DFT results

When a neutral Se vacancy (next to 3 Nb) in NbWSe4 (space group P-6m2) (24-atom cell) is calculated with rev-vdW-DF2, the density of electronic states g(E) within roughly 0.4 eV on either side of the Fermi level is 0.248 states/eV per atom.
When a neutral vacant nickel site in RuNi (space group R3̄m, #166) (32-atom supercell) is calculated with r²SCAN, the density of electronic states g(E) within roughly 0.4 eV on either side of the Fermi level is 1.299 states/eV per atom.
We ran PW91 on Zn substituting for Si in A15 V3Si (space group Pm-3n) (12.5% Zn) (remark: doubtful) and found that its density of electronic states g(E) within roughly 0.4 eV on either side of the Fermi level is 1.221 states/eV per atom.
When SnSi₃C₂Ge₂ (space group P3m1, #156) is calculated with GGA-PBE, the density of electronic states g(E) within roughly 0.4 eV on either side of the Fermi level is 0.093 states/eV per atom.
When MoVS₄ (space group Pmma, #51) is calculated with PBE+D3(BJ) (remark: doubtful), the density of electronic states g(E) within roughly 0.4 eV on either side of the Fermi level is 0.465 states/eV per atom.
When LaAu₂Si₂ (space group I4/mmm, #139) (-1% biaxial strain in the (001) plane) is calculated with GGA-PBEsol, the density of electronic states g(E) within roughly 0.4 eV on either side of the Fermi level is 0.265 states/eV per atom.
When a phosphorus substitutional on sulfur (next to 3 Mo) in TaMoS₂Se₂ (space group P3m1, #156) (doped at 1 in 8, biaxially strained by -1.5% in the (0001) plane) is calculated with PBE+D3(BJ) (remark: doubtful), the density of electronic states g(E) within roughly 0.4 eV on either side of the Fermi level is 0.477 states/eV per atom.
We ran GGA-PBEsol on a chlorine substitutional on carbon in Zr₂CN (space group R3̄m, #166) (1/8 substitution) and found that its density of electronic states g(E) within roughly 0.4 eV on either side of the Fermi level is 0.276 states/eV per atom.
We ran r2SCAN+D3(BJ) on a neutral vacant carbon site in Nb₃CN₂ (space group P6̄m2, #187) (24-atom supercell) and found that its density of electronic states g(E) within roughly 0.4 eV on either side of the Fermi level is 0.294 states/eV per atom.
We ran PBE+D3(BJ) on a neutral Ta-on-W antisite (site 1 of 3) in TaW3Se8 (space group Pmm2) (24-atom cell) (remark: doubtful) and found that its density of electronic states g(E) within roughly 0.4 eV on either side of the Fermi level is 0.307 states/eV per atom.
We ran r²SCAN on Cr₃Si (space group Pm3̄n, #223) and found that its density of electronic states g(E) within roughly 0.4 eV on either side of the Fermi level is 0.671 states/eV per atom.
We ran optB88-vdW on a bromine substitutional on selenium (site 2 of 3) in SnPt₂Se₆ (space group P3̄m1, #164) (1/24 substitution) and found that its density of electronic states g(E) within roughly 0.4 eV on either side of the Fermi level is 0.238 states/eV per atom.